r2SCAN meta-GGA gives TlBiCr2O8 in P-3 an elastic constant (C11) of 27.3 GPa, an elastic constant (C12) of 0.1 GPa, an elastic constant (C13) of 13.5 GPa, an elastic constant (C33) of 33.6 GPa, an elastic constant (C44) of 15.3 GPa and an elastic constant (C14) of 2.9 GPa.
r2SCAN meta-GGA gives Ge2TaTi2 in P4/mbm, #127 a volume of 16 Å³ per atom.
r2SCAN+U predicts that GaLi2Ni3O8 in C2/m, #12 has an effective density of valence states at 300 K of 4.3e+19 per cm³, a distance to the next valence band of its spin of 0.86 eV and a distance to the valence top of the other spin of 0.95 eV.
r2SCAN meta-GGA gives D03 AlV3 an electron density of states mass of 2.5 m_e, an effective density of conduction states at 300 K of 1e+20 per cm³, a distance to the next conduction band of its spin of 0.67 eV, a hole mass of 0.71 m_e, a hole density of states mass of 4.2 m_e and an effective density of valence states at 300 K of 2.2e+20 per cm³.
r2SCAN meta-GGA predicts that Hf3Ti2Ge3 in P63/mcm has a mean Bader basin volume (Hf) of 16.8 Å³, a mean Bader basin volume (Ti) of 11.2 Å³ and a mean Bader basin volume (Ge) of 22.7 Å³.
HSE06 hybrid DFT gives FrMnP in P4/nmm, #129 a theoretical least direct gap of 1.24 eV and a theoretical band gap with spin-orbit coupling of 1.24 eV.
r2SCAN meta-GGA gives Dy3InC in Pm-3m a mean Bader basin volume (Dy) of 18.8 Å³, a mean Bader basin volume (In) of 43.7 Å³ and a mean Bader basin volume (C) of 17.9 Å³.
r2SCAN+rVV10 predicts that Br3KPb in Cmcm, #63 has a nearest neighbours (Pb–Br) of 2.98 Å and a nearest neighbours (K–Br) of 3.24 Å.
r2SCAN shifted to the HSE06 gap predicts that BaNa2O4Sn in I-42m, #121 has a refractive index at 589 nm (across c) of 1.81 and a refractive index at 589 nm (along c) of 1.83.
r2SCAN+rVV10 gives PbSnCl6 in R-3 a nearest neighbours (Sn–Cl) of 2.45 Å and a nearest neighbours (Pb–Cl) of 2.91 Å.
r2SCAN+U gives CeCl8Na2Sc in P2/m, #10 a mean Bader basin volume (Na) of 9.4 Å³, a mean Bader basin volume (Ce) of 20.6 Å³, a mean Bader basin volume (Sc) of 9.8 Å³ and a mean Bader basin volume (Cl) of 34.5 Å³.
r2SCAN+rVV10 gives C11H9ClN4O4 in P-1, #2 an electron mass (at 19° from a) of 15 m_e, an electron mass (at 14° from [1−10]) of 32 m_e and an electron mass (at 4° from the normal to the ab plane) of 39 m_e.
r2SCAN+U+rVV10 gives C4H20Cl4CoN2O4 in P-1, #2 a field gradient Vzz (N) of 1.62 ×10²¹ V/m², a field gradient's asymmetry (N) of 0.67, a quadrupole coupling size (N) of 0.803 MHz, a highest NQR line (N) of 0.737 MHz, a field gradient Vzz (Co) of -11.1 ×10²¹ V/m² and a field gradient's asymmetry (Co) of 0.63.
r2SCAN meta-GGA predicts that L21 FeGaNi2 has a reflectance (450 nm) of 58 %, a reflectance (550 nm) of 56 %, a reflectance (633 nm) of 53 % and a reflectance (650 nm) of 52 %.
r2SCAN meta-GGA predicts that CoFe2Ge in P4/mmm, #123 has a field gradient Vzz (Fe) of -5.52 ×10²¹ V/m², a field gradient's asymmetry (Fe) of 0.45, a field gradient Vzz (Co) of -2.79 ×10²¹ V/m², a field gradient's asymmetry (Co) of 0.00, a quadrupole coupling size (Co) of 28.4 MHz and a highest NQR line (Co) of 6.08 MHz.
r2SCAN meta-GGA predicts that VCoNiRh in Pmmm has a bulk modulus of 216 GPa.